First-principles data

PET-OMat-S (machine-learned potential) predicts that Hf4Tl3 (P6/mmm) has a lowest q = 0 optical phonon frequency ν_opt (minus sign if imaginary) of 39.56 cm⁻¹.
SevenNet-l3i5+D3(BJ) (machine-learned potential) predicts that HfPtS4 (P2/m, #10) has a lowest q = 0 optical phonon frequency ν_opt (minus sign if imaginary) of 27.31 cm⁻¹.
DFT-PBE gives ZrZn2 (Fd-3m) (on the lattice of TaZn2) a lowest q = 0 optical phonon frequency ν_opt (minus sign if imaginary) of 120.5 cm⁻¹.
DFT-PBEsol gives RuNiAl4 (R-3m, #166) a lowest q = 0 optical phonon frequency ν_opt (minus sign if imaginary) of 101.5 cm⁻¹.
DFT-r2SCAN gives cubic tripotassium antimonide (at p = 2 GPa) a lowest q = 0 optical phonon frequency ν_opt (minus sign if imaginary) of 79.20 cm⁻¹.
DFT-PBEsol gives BaAlSiH (P3m1, #156) (ε_biax = -2.4% in the (0001) plane, all other strains zero) a lowest q = 0 optical phonon frequency ν_opt (minus sign if imaginary) of 152.5 cm⁻¹.
PET-OMAD-S (machine-learned potential) gives lonsdaleite germanium (uniaxial strain ∥ [11-20]: -2.25%, transverse dimensions constant) a lowest q = 0 optical phonon frequency ν_opt (minus sign if imaginary) of 54.30 cm⁻¹.
MACE-MPA-0 (machine-learned potential) gives Cd4Hg2S3Se3 (P-3m1) a lowest q = 0 optical phonon frequency ν_opt (minus sign if imaginary) of -112.1 cm⁻¹.
non-SCC DFTB (tight binding) gives silicon(IV) oxide (P6_222, #180) (ε_[0001] = +1%, uniaxial) a lowest q = 0 optical phonon frequency ν_opt (minus sign if imaginary) of -45.97 cm⁻¹.
PET-OMat-S (machine-learned potential) gives Zn2SSe (P3m1, #156) (ε_[11-20] = -1.5%, uniaxial) a lowest q = 0 optical phonon frequency ν_opt (minus sign if imaginary) of 61.25 cm⁻¹.
DFT-PBEsol gives Hg2SSe (P3m1, #156) (-3.6% biaxial strain parallel to (0001)) a lowest q = 0 optical phonon frequency ν_opt (minus sign if imaginary) of 17.48 cm⁻¹.
PET-OMat-S (machine-learned potential) gives CaScGa8 (C2/m, #12) a lowest q = 0 optical phonon frequency ν_opt (minus sign if imaginary) of 34.12 cm⁻¹.
PET-OMat-S+D3(BJ) (machine-learned potential) gives BeZnSe2 (P3m1) (+3% shear strain between [0001] and [11-20]) a lowest q = 0 optical phonon frequency ν_opt (minus sign if imaginary) of 69.24 cm⁻¹.
CHGNet 0.3.0 (machine-learned potential) gives GaAl3N4 (P-43m, #215) (at p = 8 GPa) a lowest q = 0 optical phonon frequency ν_opt (minus sign if imaginary) of 216.7 cm⁻¹.
DFT-PBEsol predicts that Na3LiS4 (P-6m2, #187) (uniaxial strain ∥ [0001]: -3%, transverse dimensions constant) has a lowest q = 0 optical phonon frequency ν_opt (minus sign if imaginary) of -66.29 cm⁻¹.
DFT-r2SCAN gives molybdic oxide (Pm-3m, #221) (lattice fixed to that of ReO3) a lowest q = 0 optical phonon frequency ν_opt (minus sign if imaginary) of -429.7 cm⁻¹.